Simulation summary

monoclinic Ca2AlGeAs [P2_1/m, monoclinic]
functional: r2SCAN
incompressibility: 52 GPa

hexagonal Hf3NiGa2Al3 [P-62m, hexagonal]
functional: r2SCAN
incompressibility: 137 GPa

AgAuAl [Cmcm]
functional: r2SCAN
incompressibility: 102 GPa

rhombohedral LaMnPt2 [R-3m, rhombohedral]
functional: r2SCAN
incompressibility: 104 GPa

orthorhombic LaRhPdAu [Pmmm, orthorhombic]
functional: r2SCAN
incompressibility: 125 GPa

tetragonal RuRh3 [P4/mmm, tetragonal]
functional: r2SCAN
incompressibility: 296 GPa

Hf2Cu3Au [P4mm]
functional: r2SCAN
incompressibility: 153 GPa

orthorhombic ordered Zr0.5Ti1.5Co [Cmcm, orthorhombic]
functional: r2SCAN
incompressibility: 141 GPa

SrGa2Si2O8 [C2/c]
functional: r2SCAN
incompressibility: 84 GPa

monoclinic C6H13O3P [P2_1/m, monoclinic]
functional: r²SCAN+rVV10
incompressibility: 14 GPa

trigonal La3MgAl2 [P-3m1, trigonal]
functional: r2SCAN
incompressibility: 44 GPa

monoclinic Ba2Mn(HPO4)2(H2PO4)2 [P2_1/c, monoclinic]
functional: r²SCAN+U
incompressibility: 61 GPa

Ba2MgPt [R3m]
functional: r²SCAN+rVV10
incompressibility: 19 GPa

Ti2Au2In [P4/mbm]
functional: r2SCAN
incompressibility: 129 GPa

trigonal CuCoCrF6 [P-31c, trigonal]
functional: r²SCAN+U
incompressibility: 73 GPa

tetragonal Pr2Ni2Cd [P4/mbm, tetragonal]
functional: r2SCAN
incompressibility: 70 GPa

monoclinic Sn3AsTeS [P2_1/m, monoclinic]
functional: r²SCAN+rVV10
incompressibility: 31 GPa

trigonal CaZn2Sb2 [P-3m1, trigonal]
functional: r²SCAN+rVV10
incompressibility: 52 GPa

hexagonal YPt2B [P6_222, hexagonal]
functional: r2SCAN
incompressibility: 171 GPa

monoclinic CaP2S6 [C2/c, monoclinic]
functional: r2SCAN
incompressibility: 26 GPa

hexagonal Sc4GaGeC2 [P-6m2, hexagonal]
functional: r2SCAN
incompressibility: 101 GPa

tetragonal BaNiGe3 [I4mm, tetragonal]
functional: r2SCAN
incompressibility: 77 GPa

Y4Pd12In [Im-3m]
functional: r2SCAN
incompressibility: 134 GPa

tetragonal La2Ni4CuP3 [P-4m2, tetragonal]
functional: r2SCAN
incompressibility: 140 GPa

orthorhombic LaMg10Pd2 [Fmmm, orthorhombic]
functional: r2SCAN
incompressibility: 49 GPa

trigonal Mg2Al2Te2S3 [P-3m1, trigonal]
functional: r²SCAN+rVV10
incompressibility: 36 GPa

tetragonal Zr4MnRh3 [P4/mmm, tetragonal]
functional: r2SCAN
incompressibility: 140 GPa

orthorhombic CaY5Mg6 [Immm, orthorhombic]
functional: r2SCAN
incompressibility: 41 GPa

rhombohedral Fe4CoAl2 [R-3m, rhombohedral]
functional: r2SCAN
incompressibility: 156 GPa

hexagonal LaAu6Ga4 [P-6m2, hexagonal]
functional: r2SCAN
incompressibility: 114 GPa

trigonal ordered CrSe1.5S0.5 [P3m1, trigonal]
functional: r²SCAN+rVV10
incompressibility: 39 GPa

triclinic Cu5Mn2(PO4)4(OH)2 [P-1, triclinic]
functional: r²SCAN+U
incompressibility: 108 GPa